G0W0 from r2SCAN gives monoclinic MgSiBP3 [Cc] a calculated Eg^dir (G0W0+SOC) of 2.60 eV and a calculated difference between the direct and fundamental band gaps (G0W0+SOC) of 0.28 eV.

r2SCAN+rVV10, harmonic gives cubic lead manganese telluride (Pb3MnTe4) [Pm-3m] a r2SCAN wavenumber of the lowest Γ-point optical phonon (negative when imaginary) of -62 cm⁻¹, a highest optical phonon frequency at the Gamma point calculated with r2SCAN without LO/TO splitting of 97 cm⁻¹, a r2SCAN minimum phonon frequency ω_min over cell-doubling modes (< 0 if imaginary) of -64 cm⁻¹, a wavenumber of the largest imaginary mode at the r²SCAN level (written as negative, 0 if absent) of -64 cm⁻¹ and a maximum phonon frequency (r2SCAN) of 121 cm⁻¹.